{"formula": "LiVWCl6", "sg": "R3, rhombohedral", "xc": "r2SCAN+U", "remark": "the magnetic order is undecided", "largest atomic moment [μB]": 2.53, "magnetisation [T]": 0.36, "lead of parallel spins over the best other order [meV per magnetic atom]": 0.0}
{"formula": "PdSeCl", "sg": "C2/m, monoclinic", "xc": "r2SCAN+rVV10", "formation energy [eV per atom]": -0.53}
{"formula": "YAlF6", "sg": "Fm-3m, cubic", "case": "spin-paired calculation", "xc": "PBE", "volume [Å³ per atom]": 16.1}
{"formula": "RbRuOF4", "sg": "P2_1/m, monoclinic", "xc": "r2SCAN+rVV10", "volume [Å³ per atom]": 14.8}
{"formula": "NbI4", "sg": "C2/m", "xc": "r2SCAN+D4", "net magnetic moment [μB per atom]": 0.00}
{"formula": "K6Mn7Sb3O18", "sg": "P-1, triclinic", "xc": "r2SCAN+U", "formation energy [eV per atom]": -1.88}
{"formula": "matlockite-type strontium fluoride iodide", "xc": "HSE06+D3", "theoretical least direct gap [eV]": 5.33, "density [g/cm³]": 5.14, "energy above competing phases [meV/atom]": -57}
{"formula": "Li3VS4", "sg": "I-42m, tetragonal", "xc": "PBE", "volume [Å³ per atom]": 20.9}
{"formula": "RhCdPb", "sg": "Pnma, orthorhombic", "xc": "r2SCAN", "formation energy [eV per atom]": -0.10}
{"formula": "Bi2S3 (bismuth trisulfide)", "sg": "R-3c, rhombohedral", "experiment": "Bi2S3 (Pnma): formation enthalpy = -143 kJ/mol, or -0.296 eV/atom (298 K)", "xc": "r2SCAN+rVV10", "formation energy [eV per atom]": -0.39}
{"formula": "Cu2CdSiS4", "sg": "I-42m", "experiment": "Cu2CdSiS4 (orthorhombic, Pmn21): band gap = 2.45 eV", "xc": "HSEsol", "theoretical band gap [eV]": 2.34}
{"formula": "Cs2Ag2BeP2", "sg": "C2/m, monoclinic", "xc": "DD-r2SCANH with spin-orbit coupling", "excess of the least direct gap over the band gap by DD-r2SCANH [eV]": 0.14}
{"formula": "K2FeVO5", "sg": "C2, monoclinic", "xc": "r2SCAN+U", "largest atomic moment [μB]": 3.69, "magnetisation [T]": 0.00, "lead of parallel spins over the best other order [meV per magnetic atom]": -264}
{"formula": "CrTiO3", "sg": "R3c, rhombohedral", "xc": "r2SCAN+rVV10", "density [g/cm³]": 4.96, "cohesive energy [eV/atom]": 6.28, "states at Fermi level [per eV per atom]": 0.11}
{"formula": "Sc2ICl2", "sg": "C2/m", "xc": "r2SCAN+rVV10", "formation energy [eV per atom]": -1.73}
{"formula": "RbZn4SbAs2", "sg": "P4/nmm", "xc": "r2SCAN", "net magnetic moment [μB per atom]": 0.00}
{"formula": "α-manganese sulphate", "xc": "HSE06", "theoretical band gap [eV]": 5.96}
{"formula": "kalicinite (potassium hydrogen carbonate)", "experiment": "density = 2.17 g/cm³ (specific gravity)", "xc": "r2SCAN+rVV10", "density [g/cm³]": 2.28, "energy above competing phases [meV/atom]": -61, "cohesive energy [eV/atom]": 4.92}
{"formula": "RbTiCl4", "sg": "Cmcm, orthorhombic", "xc": "r2SCAN+U+rVV10", "formation energy [eV per atom]": -2.01}
{"formula": "VWC2", "sg": "P6_3/mmc, hexagonal", "xc": "r2SCAN", "formation energy [eV per atom]": -0.32}
{"formula": "NbSbO", "sg": "P4/nmm, tetragonal", "xc": "r2SCAN", "formation energy [eV per atom]": -1.23}
{"formula": "Bi2Br3F3", "sg": "C2/m, monoclinic", "xc": "PBE", "density [g/cm³]": 5.76, "energy above competing phases [meV/atom]": 52, "cohesive energy [eV/atom]": 3.13}
{"formula": "Y3Ni11B4", "sg": "P6/mmm, hexagonal", "xc": "r2SCAN", "density [g/cm³]": 7.50, "energy above competing phases [meV/atom]": 21, "cohesive energy [eV/atom]": 5.37, "states at Fermi level [per eV per atom]": 0.54}
{"formula": "Cu2CrO4", "sg": "I4_1/amd, tetragonal", "xc": "r2SCAN", "formation energy [eV per atom]": -1.30}
{"formula": "Mn4Fe4Co7Si5", "sg": "R3m", "xc": "r2SCAN", "density [g/cm³]": 7.56, "energy above competing phases [meV/atom]": 26, "cohesive energy [eV/atom]": 4.79, "states at Fermi level [per eV per atom]": 0.38}
{"formula": "Cs2PtP2", "sg": "Cmcm, orthorhombic", "xc": "HSE06", "theoretical least direct gap [eV]": 1.90}
{"formula": "Ta2NbB6", "sg": "P6/mmm, hexagonal", "xc": "PBE", "theoretical band gap [eV]": 0.00}
{"formula": "Fe2VO4F2", "sg": "P2_1, monoclinic", "xc": "r2SCAN+U", "density [g/cm³]": 4.58}
{"formula": "LiPbF3", "sg": "P6_3mc, hexagonal", "xc": "r2SCAN+rVV10", "volume [Å³ per atom]": 11.9}
{"formula": "K2Pt3Se4", "sg": "Fmmm", "xc": "r2SCAN+rVV10", "formation energy [eV per atom]": -0.73}
{"formula": "CsCl-type MgPd", "sg": "Pm-3m", "xc": "PBE", "density [g/cm³]": 6.70, "energy above competing phases [meV/atom]": -130, "cohesive energy [eV/atom]": 3.33, "states at Fermi level [per eV per atom]": 0.43}
{"formula": "K2RuNbO6", "sg": "P4/mmm", "xc": "r2SCAN", "volume [Å³ per atom]": 12.2}